When holes in rhombohedral ScWN<sub>3</sub> (R3c) is calculated with r²SCAN with spin–orbit coupling, the highest power factor over relaxation time (300 K) is 56 ×10¹⁰ W/(m K² s), the highest power factor over relaxation time (600 K) is 75 ×10¹⁰ W/(m K² s) and the highest power factor over relaxation time (900 K) is 74 ×10¹⁰ W/(m K² s). When 2H-AgGaO<sub>2</sub> (P6<sub>3</sub>/mmc) is calculated with r²SCAN with spin–orbit coupling (remark: The undoped crystal's own electrons and holes change the coefficient by 10 μV/K or more up to 10¹⁸ per cm³ at 900 K, and the second set's often at heavier doping and lower temperature too. Those values hang on the gap, and on giving electrons and holes the same relaxation time. r2SCAN usually makes a gap too narrow. HSE06 gives these bands a gap of 2.05 eV), the undoped carriers of each sign (900 K) is 1.9e+17 per cm³. We ran r²SCAN on CaAl2Si2O8 (P-3c1) and found that its rms displacement at 298 K (O, c) is 0.085 Å and its rms displacement at 298 K (O, perpendicular to c) is 0.088 Å. When electrons in orthorhombic AgMg<sub>2</sub>F<sub>5</sub> (Cmcm) is calculated with r²SCAN with spin–orbit coupling, the Seebeck coefficient at 600 K (doping 1e+18 per cm³) is -514 μV/K, the Seebeck coefficient at 600 K (doping 1e+19 per cm³) is -318 μV/K and the Seebeck coefficient at 600 K (doping 1e+20 per cm³) is -140 μV/K. When orthorhombic BaGdFe<sub>2</sub>O<sub>5</sub> (Pmma) is calculated with r²SCAN+U, the rms displacement at 298 K (Fe, a) is 0.071 Å, the rms displacement at 298 K (Fe, b) is 0.065 Å, the rms displacement at 298 K (Fe, c) is 0.068 Å, the rms displacement at 298 K (O, a) is 0.087 Å, the rms displacement at 298 K (O, b) is 0.082 Å and the rms displacement at 298 K (O, c) is 0.101 Å. We ran r²SCAN+rVV10 on monoclinic Mg<sub>3</sub>Si<sub>4</sub>O<sub>10</sub>(O<sub>2</sub>) (Cc) (remark: without LO-TO splitting) and found that its highest zone-center phonon is 1103 cm-1. We ran r²SCAN on orthorhombic ZrRh (Pnma) and found that its highest phonon energy is 28 meV. When orthorhombic CoPdPt<sub>2</sub>O<sub>6</sub> (Cmmm) (at 600 K) is calculated with r²SCAN+U, the lattice thermal conductivity within one 100 nm grain (a) is 5.9 W/(m K), the lattice thermal conductivity within one 100 nm grain (b) is 5.5 W/(m K) and the lattice thermal conductivity within one 100 nm grain (c) is 10 W/(m K). When orthorhombic Zn<sub>3</sub>Sn<sub>2</sub>O<sub>7</sub> (Cmc2<sub>1</sub>) is calculated with r²SCAN, the energy above hull is 55 meV/atom, the cohesive energy is 4.27 eV/atom, the density is 6.82 g/cm³ and the formation energy with spin-orbit coupling is -1.694 eV/atom. When marcasite-type NiSe<sub>2</sub> is calculated with r²SCAN, the vibrational free energy (50 K) is 29 meV/atom, the vibrational free energy (100 K) is 26 meV/atom, the vibrational free energy (200 K) is 7 meV/atom, the vibrational free energy (298 K) is -22 meV/atom, the vibrational free energy (600 K) is -157 meV/atom and the vibrational free energy (1000 K) is -394 meV/atom. When perovskite NaUO<sub>3</sub> is calculated with r²SCAN+U, the rms displacement along one axis at 298 K (Na) is 0.126 Å, the rms displacement along one axis at 298 K (U) is 0.059 Å and the rms displacement along one axis at 298 K (O) is 0.100 Å. When orthorhombic HgZnSe<sub>2</sub> (Pmn2<sub>1</sub>) is calculated with HSE06 with spin–orbit coupling, the undoped carriers of each sign (600 K) is 3.6e+15 per cm³ and the undoped carriers of each sign (900 K) is 1.1e+17 per cm³.